Computed values

We ran GGA-PBEsol on a neutral P vacancy (next to 4 B) in AlB2P2As in P21 (48-atom cell, from the pure elements) and found that its defect formation energy is 4.83 eV.
We ran HSE06+D3 on a sheet of CuTeSeCl in P21/c (2 layers) and found that its electron affinity χ is 4.00 eV.
When the (100) surface of tetragonal CuCd2InS4 in No. 121 (slab thickness = 8.5 Å) is calculated with PBEsol+D3 (remark: doubtful: it includes the strain energy of another functional's geometry), the surface energy per unit area is 1.22 J m-2.
We ran r²SCAN on a neutral Bi vacancy (8-fold site) in HfZr2Ni4Bi4 in Fmm2 (33-atom cell) and found that its M_tot per cell is 0.994 μ_B and its largest local spin magnetic moment μ_spin is 0.186 μ_B.
We ran GAM on the (10-10) surface of hexagonal YbZnPb in No. 186 (slab thickness = 16.3 Å) and found that its electron work function is 3.99 eV.
When the (110) surface of cubic TiWMoAl in No. 216 (slab thickness = 8.8 Å) is calculated with DFT-LDA, the electron work function is 4.76 eV.
We ran vdW-DF2 on monoclinic TiWMo2Se4Te4 in No. 8 and found that its ΔEf is -0.36 eV/atom.
When a Ga_Mn center in orthorhombic MnAl6 in No. 63 (1 in every 4 substituted) is calculated with r²SCAN, the D(E) averaged from about 0.4 eV below to about 0.4 eV above EF is 0.385 states/eV per atom.
When a V_As^{×} center (site 6 of 8) in rhombohedral In3AlAs4 in No. 160 (cell size N_atoms = 48) is calculated with TM (remark: doubtful), the M_tot per cell is 0.333 μ_B and the largest local spin magnetic moment μ_spin is 0.045 μ_B.
We ran r²SCAN on the (100) surface of tetragonal niobyl arsenate in No. 85 (slab thickness = 9.9 Å) and found that its electron affinity χ is 5.37 eV.
When a film, in (10-10) orientation, of SrLa2Cu6 (thickness ≈ 13 Å, indexed as {11-20} in the underlying hexagonal cell, Ni substituted for the outermost Cu) is calculated with GGA-PBEsol, the D(E) averaged from about 0.2 eV below to about 0.2 eV above EF is 0.460 states/eV per atom.
When triclinic CdSn5O6 in No. 1 is calculated with r²SCAN+rVV10, the computed largest energy gap near the Fermi level is 0.435 eV and the computed highest occupied to lowest unoccupied eigenvalue gap is 0.435 eV.
We ran PET-OMat-S (machine-learned potential) on cubic CoMgIn3 in No. 221 (remark: doubtful: the cell and its end members may not have kept one structure) and found that its formation energy referenced to the Pm-3m phases of CoIn4 and CoMg4 is -29.07 meV/atom.
We ran HSE on a (110) film of Pt8Pd (about 12 Å thick ({100} on the underlying cubic axes), with Ir for the outermost Pt) and found that its D(E) averaged from about 0.2 eV below to about 0.2 eV above EF is 0.815 states/eV per atom.
When the (001) surface of monoclinic YNiAu in No. 14 (slab thickness = 13.7 Å) is calculated with GGA-PBEsol, the surface energy per unit area is 1.59 J m-2.
When the (100) surface of FePt3 in I4/mmm (5.8 Å film) is calculated with DFT-LDA (remark: doubtful: it includes the strain energy of another functional's geometry), the surface energy per unit area is 2.74 J m-2.